Computed values

PW91 gives ordered RbCl0.5Br0.5(110) (P4/mmm, tetragonal) (film thickness 5.8 Å) (remark: doubtful: it includes the strain energy of another functional's geometry) a surface energy per unit area of 0.16 J/m². GGA-PBE gives the point defect V_Fe[0] in Fe4LaSb12 (Im-3, cubic) (supercell size: 34 atoms) an average outward displacement of the defect's nearest neighbors of 0.005 Å and a maximum change in position of a host atom of 0.025 Å. DFT-LDA gives Co6NbTi (P4/mmm, tetragonal) a density of states within about 0.4 eV of the Fermi energy of 1.339 states/eV per atom. rev-vdW-DF2 gives the point defect V_S[0] (site 1 of 3) in ordered MoS1.5Se0.5 (P-6m2, hexagonal) (36-atom supercell, elemental reference states) a formation enthalpy of 3.28 eV.